Calculated properties

| Formula | Space group | System | Functional | Remark | Result |
|---|---|---|---|---|---|
| surface reaction CH2CCHC(CH2)O* → CH2CCHCCH2* + O* over η2-CuAl(001) (Al/Cu termination, b < c < a setting) | - | - | RPBE//rev-vdW-DF2 | a much lower path may exist | barrier height from the adsorbed reactant to the transition state 1.68 eV |
| Hf in place of one Zr atom 1.1 Å below the Si-terminated ZrSi2(021) surface | - | axes c < a < b | BEEF-vdW on rescaled rev-vdW-DF2 geometries | the same calculation in rev-vdW-DF2 missed its lab check on pure metals | Hf-for-Zr substitution energy vs. solid hafnium and zirconium 0.26 eV; impurity segregation energy, E(this site) − E(same site type 4.6 Å deep) -0.01 eV |
| ZrC | Fm-3m | dissolved Ni, rich limits set by the pure elements or spontaneous vacancies, ignoring other compounds | r²SCAN | this method missed its lab check; this route is in doubt | activation energy for Zr-vacancy-mediated diffusion at equilibrium under Zr-rich conditions, referenced to the most stable site 12.38 eV; equilibrium activation energy for diffusion by the Zr vacancy mechanism, relative to its most stable site (C-rich limit) 8.95 eV |
| wurtzite AlN | P63mc | Ca on Al's site next to a vacancy of Al, net spin 1 μB at charge +1 and 0 μB at charge 0 | HSE06 | the same atoms are lower as another defect; such values missed their lab check | emission FWHM at 0 K for electron capture in charge state +1 0.55 eV; emission linewidth at 0 K for hole capture by the 0 charge state 0.43 eV |
| near-interfacial V_O defect (neighbor substitution: 2 Hf → 2 La) in the all-amorphous HfO2/SiO2 heterostructure | - | within non-crystalline HfO2, 5.5 Å from interface no. 1 | TASK | one site in one model; includes a wider rearrangement of the stack; the same calculation in HSE06 missed its lab check | ε(0/-1) − E_VBM, a-HfO2 3.77 eV; ε(-1/-2) − E_VBM, a-HfO2 4.32 eV |
| amorphous indium gallium zinc oxide with an atomic ratio of In:Ga:Zn = 3:2:1 | - | O atom (bonded to 4 In; 3.63 Å from the defect) at interstitial H (charge -1; as H on metal; nearest metals Ga at 1.6 Å, Ga at 2.9 Å, In at 3.0 Å, Zn at 3.5 Å and Ga at 3.5 Å) | r²SCAN | not checked against measurements; a learned potential made the glass; usually not the lowest form at this charge; without the cell's charged background, about 0.2 eV higher per unit of positive charge; with the core hole its sign may differ | O 1s XPS binding energy shift (initial-state approximation) referenced to the mean of all O sites in the defect-free film 0.38 eV; defect-induced initial-state shift in the O 1s binding energy of the same atom -0.02 eV |
| NH2/NH-terminated β-Si3N4(0001) (6.0 NH2/nm², 6.0 NH/nm²) | - | etch step (*N)2SnF2 + HF(g) → (*N)SnF3···*NH (HF adding across the Sn-N back bond; once the site has reacted with 1 HF; Sn in place of the reacting Si atom; the site also has a dative bond to *NH2), cell area 1.50 nm² | RPBE//r²SCAN+rVV10 | r2SCAN+rVV10 missed its lab check on barriers | energy barrier from the adsorbed reactants to the transition state 0.55 eV; transition-state energy minus the sum of the isolated reactant energies 0.10 eV; reverse activation energy 0.29 eV |
| monoclinic HfO2 | P21/c | Ti on Hf's site next to interstitial N, charge +2, C1 symmetry | HSE06 at r²SCAN's lattice | - | average distance between the defect N atom and 2 neighboring O atoms 1.346 Å |
| two-step (AB) thermal ALD of Rh on single-crystal Rh(100), A = Rh(CH2CHCH2)3, B = N2H4 | - | doses: 10 Pa for 2 s then 100 Pa for 10 s, with 5 s purges | a mean-field microkinetic model on optB88-vdW//rev-vdW-DF2 (worse than guessing on published processes) | this model missed its lab check; the precursor already loosens a ligand as it lands; the model has no sink for the precursor's carbon, so any that stays limits growth; saturation is unsure, as dense layers rebuild the surface; self-limited growth, with solid C favoured | net Rh growth per cycle at 400 °C 0.49 atoms/nm² |
| diamond cubic Si | Fd-3m | interstitial C, net spin 1 μB at charge +1 and 0 μB at charge 0 | DD-r²SCAN | - | generalised configuration coordinate offset ΔQ between the +1 and 0 charge states 0.86 amu^½ Å; maximum displacement of any atom between the q = +1 and q = 0 geometries 0.08 Å |
| α-quartz SiO2(0001) with 9.7 F per nm² | - | etch step (*O)SiF3 + H2O(g) → *OH + SiF3(OH)(g) (H2O breaking the last Si-O back bond; once the site has reacted with 1 HF), 1.44 nm² cell | r²SCAN+rVV10 | - | Si-O distance at the transition state (a bond that the reaction forms) 1.74 Å; O-H distance at the transition state (a bond that the reaction forms) 1.27 Å; oxygen–hydrogen separation in the transition state for the bond that breaks 1.16 Å; silicon–oxygen separation in the transition state for the bond that breaks 1.89 Å; lower bound on the magnitude of the TS imaginary frequency 1076 cm⁻¹ |
| GaAl3P4 | P-43m | Ca_Al center, alloy with ordered site occupancies | DD-RSH-CAM | not converged with the cell's size; a lower state may be missing; a charge may not be stable; this method missed its lab check | (1+/0) donor level above the valence band 0.11 eV; (1+/0) donor level below the conduction band 2.36 eV |
| Li-doped CdTe (F-43m, 9.0×10²⁰ cm⁻³, 6.25% of Cd sites substituted) | - | periodically repeated neutral impurity, at the pure host's r2SCAN+rVV10 lattice constants, SOC not included | HSE06 on r²SCAN geometries | not checked against measurements | free-hole-to-acceptor ratio p/NA 1; calculated undoped host band gap 1.541 eV |
| sphalerite (ZnS) | - | Na_Zn-V_Zn complex, charge -1, atom: Zn with 4 S at 2.30 to 2.41 Å and 1 Na at 2.97 Å, 3.0 Å from the defect | PBEsol ΔSCF on r²SCAN geometries | such values missed their lab check, which had only other elements | Zn 2p XPS chemical shift relative to the defect-free host -0.64 eV |
| amorphous In-Ga-Zn oxide (In:Ga:Zn = 2:1:3) | - | O atom (bonded to 2 In and 2 Zn; 3.36 Å from the defect) at an O vacancy holding one H (charge +1; as H on metal; the missing O was bonded to 1 Ga and 2 Zn; nearest metals Ga at 1.8 Å, Zn at 1.9 Å, Zn at 2.1 Å, Zn at 2.9 Å and Ga at 3.3 Å) | HSE06 on r²SCAN geometries | such values missed their lab check; a learned potential made the glass | NQCC C_Q for ¹⁷O 1.91 MHz |
| bare iridium (111) substrate | - | band of the rock of CH3 bonded to Si (mixed with the antisymmetric Si-C stretch of CH3 bonded to Si; the 2nd highest in wavenumber of 3 such; 2 modes per cell) at the reacting site before the step SiMe3* → SiMe2* + Me* (earlier: SiMe3(NMe2) dissociates at its bond to NMe2), 1.0 nm² surface cell | r²SCAN+rVV10 | such values missed their lab check in r2SCAN+rVV10 | intensity-weighted band centre (harmonic) 724 cm⁻¹ |